amorphous In-Ga-Zn oxide (In:Ga:Zn = 2:1:1), O atom (bonded to 3 In; 3.10 Å from the defect) at an O vacancy (charge +2; the missing O was bonded to 2 In and 1 Zn; nearest metals In at 2.5 Å, In at 2.5 Å, Zn at 2.6 Å, Ga at 2.7 Å and Ga at 3.4 Å)
functional: r²SCAN
remark: not checked against measurements; a learned potential made the glass; without the cell's charged background, about 0.2 eV higher per unit of positive charge; with the core hole its sign may differ
O 1s binding energy shift without final-state effects, relative to the O average in the defect-free film: -0.42 eV
initial-state chemical shift of the O 1s XPS binding energy from the same atom's defect-free value: 0.20 eV

reaction of adsorbed MoOCl3 with adsorbed Si(CH3)3 to form adsorbed MoOCl2 and SiCl(CH3)3 on Mo(110)
functional: optB88-vdW//rev-vdW-DF2
remark: this method puts whole depositions too far uphill
reaction energy for separately adsorbed reactants and products: 1.06 eV

otherwise clean Si0.5Ge0.5(001)-2×1, strained to the lattice of Si (−2.0%), reaction Cl* + H* → HCl(g) (recombinative desorption) at the two atoms of one dimer (Ge-Cl and Ge-H), 2.36 nm² cell
functional: HSE06-D3(BJ)//r2SCAN+rVV10
remark: r2SCAN+rVV10 missed its lab check on barriers; one random arrangement of the alloy; the reference surface relaxed to a lower form
activation energy: 1.71 eV
barrier for the back reaction of the adsorbed products: 0.13 eV
energetic span of the reaction path, desorption included (largest rise from any state to a later one): 1.82 eV

amorphous HfO2 with 6.7 OH per nm², tetrakis(tert-butoxo)hafnium adsorbed on a full inhibitor layer of butylphosphonic acid (bound by BuPO3H2 + OH* → PC4H10O3* + H2O; 3.3 per nm²), 1.19 nm² cell
functional: HSE06-D3(BJ)//r2SCAN+rVV10
remark: not checked against measurements; crowded by its periodic images; one patch of a glass that a learned potential made
energy of molecular adsorption, with negative values meaning bound: -1.01 eV

InGaZnO4 quenched into the amorphous state at 270 K ps⁻¹, O atom (bonded to 1 Ga and 2 Zn; to 1 In, 1 Ga and 2 Zn without the defect; 2.46 Å from the defect) at an O vacancy (charge +2; the missing O was bonded to 1 Ga and 2 Zn; nearest metals Zn at 2.2 Å, Zn at 2.4 Å, Ga at 2.5 Å, Ga at 2.7 Å and Ga at 2.7 Å)
functional: HSE06 on r2SCAN geometries
remark: such values missed their lab check; a learned potential made the glass; includes a lasting rearrangement of the glass
C_Q(¹⁷O): 5.42 MHz

the reaction NiI* → Ni* + I* on Ni-terminated δ-Ni2Si(100) (axes b < a < c)
functional: r2SCAN+rVV10//rev-vdW-DF2
remark: the same calculation in rev-vdW-DF2 missed its lab check; no saddle was found on the path
proposed-path barrier height above the adsorbed initial state: 0.74 eV

gas-phase electron-impact dissociative ionization e + BFCl → BF⁺ + Cl + 2e
functional: B2GP-PLYP-D3(BJ)//ωB97X-D3(BJ)
remark: not checked against measurements
thermodynamic threshold (T = 0 K): 13.77 eV

the gas-phase dissociative electron attachment e⁻ + SiHFBrI → SiHFBr + I⁻
functional: B2GP-PLYP-D3(BJ)//ωB97X-D3(BJ)
remark: not checked against measurements
thermodynamic threshold (T = 0 K): 0.27 eV

cubic cadmium selenide (F-43m, cubic), embedded four-layer slab with hexagonal stacking on (111), both interfaces combined
functional: r²SCAN
remark: not checked against measurements
fault energy per unit area: -2.1 mJ/m²
unrelaxed fault energy: -2.1 mJ/m²

ligand-exchange equilibrium [Hg(NH3)3(H2O)2]²⁺ + NH3 ⇌ [Hg(NH3)4]²⁺ + 2 H2O in water
functional: ωB97M-V/C-PCM//B3LYP-D4 with no outer waters
remark: the same calculation in ωB97M-V/SMD missed its lab check
log₁₀ K_bind (25 °C): 4.0

monoclinic ZrO2 (P21/c), S on O's site, on the O site with 3 Zr neighbours at a mean 2.09 Å, net spin 1 μB at charge +1 and 0 μB at charge 0
functional: r2SCAN + one-dimensional multiphonon theory with HSE06 coupling
remark: it has rearranged away from the named sites; one charge is never the lowest (negative U); other routes probably dominate; depends on where the coupling is taken; such values missed their lab check badly, and real capture can be far faster
σn (direct multiphonon, 300 K, q = +1): 1.5e-20 cm²

CaRhIn4 (Pmma), r2SCAN structure, axes b < c < a
functional: r²SCAN
Sharvin conductance per unit area through the (001) plane: 0.214 ×10¹⁵ S/m²
Sharvin conductance per unit area through the (100) plane: 0.208 ×10¹⁵ S/m²
Sharvin conductance per unit area through the (010) plane: 0.318 ×10¹⁵ S/m²
Sharvin conductance per unit area through the (110) plane: 0.300 ×10¹⁵ S/m²
Sharvin conductance per unit area through the (101) plane: 0.223 ×10¹⁵ S/m²
Sharvin conductance per unit area through the (011) plane: 0.306 ×10¹⁵ S/m²